Calculated properties

An O atom (bonded to 1 Ga and 3 Zn; 2.93 Å from the defect) at interstitial H (charge -1; as a hydroxyl; nearest metals Zn at 2.3 Å, Zn at 2.3 Å, Zn at 2.4 Å, Zn at 2.4 Å and Zn at 2.5 Å) in a-Ga-Zn-O (cation ratio Ga:Zn = 1:5) was studied in r²SCAN (remark: such values missed their lab check; a learned potential made the glass; it may ionize in a larger cell; metals trap two of the electrons, and in HSE06 such forms are almost never as stable as charge +1; includes a lasting rearrangement of the glass), where its ¹⁷O quadrupolar coupling constant C_Q equals 2.61 MHz and its EFG tensor asymmetry equals 0.74.
An O atom (bonded to 3 Ga at 1.84 to 1.90 Å) in a-Ga-Zn-O (cation ratio Ga:Zn = 5:1) (quenched, defect-free, sample ID 3) was studied in r²SCAN with semicore states (remark: such values missed their lab check; a learned potential made the glass), where its ¹⁷O quadrupolar coupling constant C_Q equals 5.60 MHz.
An O atom (bonded to 2 Ga and 1 Zn; 3.37 Å from the defect) at an O vacancy holding one H (charge -1; as H on metal; the missing O was bonded to 2 Ga and 1 Zn; nearest metals Ga at 1.4 Å, Ga at 2.1 Å, Zn at 2.6 Å, Ga at 2.9 Å and Ga at 3.1 Å) in amorphous In-Ga-Zn oxide (In:Ga:Zn = 1:2:1) was studied in r²SCAN (remark: such values missed their lab check; a learned potential made the glass; it may ionize in a larger cell; metals trap two of the electrons, and in HSE06 such forms are almost never as stable as charge +1), where its ¹⁷O quadrupolar coupling constant C_Q equals 5.56 MHz and its EFG tensor asymmetry equals 0.48.
Within HSE06 on r²SCAN geometries, an O atom (bonded to 3 Ga; 3.97 Å from the defect) at interstitial H (charge -1; as a hydroxyl; nearest metals Ga at 2.3 Å, Ga at 2.5 Å, Ga at 2.5 Å, Ga at 2.6 Å and In at 3.0 Å) in a-In-Ga-O (cation ratio In:Ga = 1:2) (remark: such values missed their lab check; a learned potential made the glass; metals trap two of the electrons, and in HSE06 such forms are almost never as stable as charge +1; includes a lasting rearrangement of the glass) is found to have a ¹⁷O quadrupolar coupling constant C_Q of 4.57 MHz.
Within LAK on r²SCAN geometries, an O atom (bonded to 2 In, 1 Ga and 1 Zn; 2.59 Å from the defect) at interstitial H (charge -1; as a hydroxyl; nearest metals Ga at 2.6 Å, In at 2.7 Å, In at 2.8 Å, In at 3.0 Å and In at 3.4 Å) in amorphous mixed oxide of indium, gallium and zinc in the atomic proportions 3:2:1 (remark: such values missed their lab check; a learned potential made the glass; it may ionize in a larger cell; metals trap two of the electrons, and in HSE06 such forms are almost never as stable as charge +1) is found to have a ¹⁷O quadrupolar coupling constant C_Q of -2.50 MHz.
Within r²SCAN with semicore states, an O atom (bonded to 3 Ga at 1.85 to 1.89 Å) in amorphous-phase Ga2O3 (quenched, defect-free, sample ID 5) (remark: such values missed their lab check; a learned potential made the glass) is found to have a ¹⁷O quadrupolar coupling constant C_Q of 5.62 MHz.
An O atom (bonded to 4 Zn; 3.53 Å from the defect) at interstitial H (charge -1; as a hydroxyl; nearest metals Zn at 2.3 Å, Zn at 2.5 Å, Zn at 2.5 Å, Zn at 2.6 Å and Ga at 2.9 Å) in amorphous mixed oxide of indium, gallium and zinc in the atomic proportions 1:1:4 was studied in LAK on r²SCAN geometries (remark: such values missed their lab check; a learned potential made the glass; it may ionize in a larger cell; metals trap two of the electrons, and in HSE06 such forms are almost never as stable as charge +1; includes a lasting rearrangement of the glass; the sign means little, as η is near 1), where its ¹⁷O quadrupolar coupling constant C_Q equals 1.78 MHz.
Within LAK on r²SCAN geometries, an O atom (bonded to 1 In and 2 Ga; 3.86 Å from the defect) at an O vacancy holding two H (charge 0; as two H on metals; the missing O was bonded to 1 In and 2 Ga; nearest metals Ga at 2.0 Å, In at 2.0 Å, Ga at 2.4 Å, Ga at 3.0 Å and Ga at 3.2 Å) in a-In-Ga-O (cation ratio In:Ga = 1:5) (remark: such values missed their lab check; a learned potential made the glass) is found to have a ¹⁷O quadrupolar coupling constant C_Q of 5.19 MHz.
An O atom (bonded to 1 In, 1 Ga and 2 Zn; 3.19 Å from the defect) at two interstitial H from a split H2 (charge 0; as one H on metal and a hydroxyl; the metals nearest to either H are In at 1.7 Å, Zn at 2.4 Å, Zn at 2.4 Å, In at 2.8 Å and Zn at 3.4 Å) in underdense amorphous InGaZnO4 of density 4.75 g/cm³ was studied in r²SCAN (remark: such values missed their lab check; a learned potential made the glass; the structure isn't a minimum in HSE06), where its ¹⁷O quadrupolar coupling constant C_Q equals -3.52 MHz and its EFG tensor asymmetry equals 0.70.
An O atom (bonded to 4 Zn; 3.07 Å from the defect) at an O vacancy holding one H (charge -1; as H on metal; the missing O was bonded to 2 Ga and 1 Zn; nearest metals Ga at 1.9 Å, Zn at 2.1 Å, Ga at 2.6 Å, Zn at 3.0 Å and Zn at 3.1 Å) in amorphous Ga-Zn oxide (Ga:Zn = 1:1) was studied in r²SCAN (remark: such values missed their lab check; a learned potential made the glass; metals trap two of the electrons), where its ¹⁷O quadrupolar coupling constant C_Q equals -2.47 MHz and its EFG tensor asymmetry equals 0.78.
An O atom (bonded to 2 In and 1 Ga; 3.06 Å from the defect) at interstitial H (charge -1; as H on metal; nearest metals Ga at 1.6 Å, In at 2.3 Å, In at 2.9 Å, In at 3.5 Å and In at 3.6 Å) in a-In-Ga-O (cation ratio In:Ga = 2:1) was studied in LAK on r²SCAN geometries (remark: such values missed their lab check; a learned potential made the glass; usually not the lowest form at this charge; includes a lasting rearrangement of the glass), where its ¹⁷O quadrupolar coupling constant C_Q equals 5.01 MHz.
Within LAK on r²SCAN geometries, an O atom (bonded to 3 In and 1 Zn; 3.10 Å from the defect) at an O vacancy with one H 2.5 Å away (charge -1; as H on metal; the missing O was bonded to 4 In; the metals nearest to the vacant site are In at 1.6 Å, In at 1.9 Å, In at 2.4 Å, In at 2.6 Å and Zn at 3.6 Å) in a-In-Zn-O (cation ratio In:Zn = 2:1) (remark: such values missed their lab check; a learned potential made the glass; it may ionize in a larger cell; metals trap two of the electrons, and in HSE06 such forms are almost never as stable as charge +1) is found to have a ¹⁷O quadrupolar coupling constant C_Q of 4.19 MHz.
Within LAK on r²SCAN geometries, an O atom (bonded to 4 Zn at 1.92 to 1.98 Å) in a-In-Zn-O (cation ratio In:Zn = 1:5) (quenched, defect-free, sample ID 6) (remark: such values missed their lab check; a learned potential made the glass; the sign means little, as η is near 1) is found to have a ¹⁷O quadrupolar coupling constant C_Q of -2.12 MHz.
Within r²SCAN with semicore states, an O atom (bonded to 1 In and 3 Zn at 1.94 to 2.19 Å) in amorphous In-Ga-Zn oxide (In:Ga:Zn = 2:1:3) (defect-free, quenched sample 3) (remark: such values missed their lab check; a learned potential made the glass) is found to have a ¹⁷O quadrupolar coupling constant C_Q of 1.41 MHz.
Within LAK on r²SCAN geometries, an O atom (bonded to 4 In; 3.27 Å from the defect) at interstitial H (charge -1; as H on metal; nearest metals In at 1.8 Å, In at 2.2 Å, In at 2.8 Å, Ga at 3.6 Å and In at 3.6 Å) in amorphous mixed oxide of indium, gallium and zinc in the atomic proportions 3:1:1 (remark: such values missed their lab check; a learned potential made the glass; the structure isn't a minimum in HSE06; usually not the lowest form at this charge; includes a lasting rearrangement of the glass) is found to have a ¹⁷O quadrupolar coupling constant C_Q of -1.91 MHz.
Within r²SCAN, an O atom (bonded to 2 In and 2 Ga; 3.12 Å from the defect) at an O vacancy holding one H (charge -1; as H on metal; the missing O was bonded to 1 In, 1 Ga and 2 Zn; nearest metals Zn at 1.9 Å, Zn at 2.0 Å, Ga at 2.2 Å, In at 2.2 Å and Ga at 3.4 Å) in amorphous In-Ga-Zn oxide (In:Ga:Zn = 1:4:1) (remark: such values missed their lab check; a learned potential made the glass; metals trap two of the electrons, and in HSE06 such forms are almost never as stable as charge +1; includes a lasting rearrangement of the glass) is found to have a ¹⁷O quadrupolar coupling constant C_Q of 2.58 MHz and an EFG tensor asymmetry of 0.82.
An O atom (bonded to 2 Ga and 2 Zn; to 2 Ga and 1 Zn without the defect; 3.23 Å from the defect) at an O vacancy holding one H (charge -1; as H on metal; the missing O was bonded to 1 Ga and 3 Zn; nearest metals Ga at 1.8 Å, Zn at 2.1 Å, Zn at 2.2 Å, Zn at 2.8 Å and Zn at 3.2 Å) in a-Ga-Zn-O (cation ratio Ga:Zn = 1:2) was studied in HSE06 on r²SCAN geometries (remark: such values missed their lab check; a learned potential made the glass; metals trap two of the electrons, and in HSE06 such forms are almost never as stable as charge +1; the sign means little, as η is near 1), where its ¹⁷O quadrupolar coupling constant C_Q equals -2.62 MHz.
Within r²SCAN with semicore states, an O atom (bonded to 2 In and 2 Zn at 2.05 to 2.22 Å) in a-In-Zn-O (cation ratio In:Zn = 5:1) (quenched, defect-free, sample ID 4) (remark: such values missed their lab check; a learned potential made the glass) is found to have a ¹⁷O quadrupolar coupling constant C_Q of 3.99 MHz.
Within r²SCAN, an O atom (bonded to 4 Zn; 3.21 Å from the defect) at interstitial H (charge +1; as a hydroxyl; nearest metals Zn at 2.3 Å, Zn at 2.5 Å, Zn at 2.5 Å, In at 2.6 Å and Zn at 2.7 Å) in a-In-Zn-O (cation ratio In:Zn = 1:2) (remark: such values missed their lab check; a learned potential made the glass) is found to have a ¹⁷O quadrupolar coupling constant C_Q of 2.16 MHz and an EFG tensor asymmetry of 0.63.
An O atom (bonded to 1 In, 2 Ga and 1 Zn; 3.22 Å from the defect) at interstitial H (charge +1; as a hydroxyl; nearest metals Zn at 2.4 Å, In at 2.6 Å, In at 2.7 Å, Zn at 2.9 Å and Zn at 3.0 Å) in amorphous mixed oxide of indium, gallium and zinc in the atomic proportions 1:1:2 was studied in HSE06 on r²SCAN geometries (remark: such values missed their lab check; a learned potential made the glass), where its ¹⁷O quadrupolar coupling constant C_Q equals 3.21 MHz.
Within HSE06 on r²SCAN geometries, an O atom (bonded to 3 In and 1 Ga; 2.88 Å from the defect) at an O vacancy holding two H (charge +2; as one H on metal and a hydroxyl; the missing O was bonded to 2 In and 2 Ga; nearest metals Ga at 1.8 Å, In at 2.4 Å, Ga at 2.4 Å, In at 2.4 Å and Ga at 3.4 Å) in a-In-Ga-O (cation ratio In:Ga = 3:1) (remark: such values missed their lab check; a learned potential made the glass; the sign means little, as η is near 1) is found to have a ¹⁷O quadrupolar coupling constant C_Q of 2.31 MHz.
An O atom (bonded to 3 In and 1 Zn at 2.00 to 2.32 Å) in amorphous mixed oxide of indium, gallium and zinc in the atomic proportions 5:1:3 (quenched, defect-free, sample ID 6) was studied in r²SCAN with semicore states (remark: such values missed their lab check; a learned potential made the glass), where its ¹⁷O quadrupolar coupling constant C_Q equals 1.92 MHz.
Within r²SCAN, an O atom (bonded to 2 In and 1 Ga; 3.53 Å from the defect) at interstitial H (charge -1; as a hydroxyl; nearest metals In at 2.5 Å, In at 2.5 Å, In at 2.6 Å, In at 2.8 Å and Ga at 3.0 Å) in a-In-Ga-O (cation ratio In:Ga = 1:1) (remark: such values missed their lab check; a learned potential made the glass; metals trap two of the electrons, and in HSE06 such forms are almost never as stable as charge +1; includes a lasting rearrangement of the glass) is found to have a ¹⁷O quadrupolar coupling constant C_Q of 5.77 MHz and an EFG tensor asymmetry of 0.27.
An O atom (bonded to 3 Ga; 3.75 Å from the defect) at interstitial H (charge +1; as a hydroxyl; nearest metals Zn at 2.3 Å, Ga at 2.4 Å, Ga at 2.9 Å, Zn at 3.0 Å and Ga at 3.1 Å) in amorphous Ga-Zn oxide (Ga:Zn = 2:1) was studied in LAK on r²SCAN geometries (remark: such values missed their lab check; a learned potential made the glass; includes a lasting rearrangement of the glass), where its ¹⁷O quadrupolar coupling constant C_Q equals 4.77 MHz.